Compound; Space group; Functional; Enthalpy of formation [eV per atom]
Ti2SiN; R-3m, No. 166; GGA-PBE; -1.1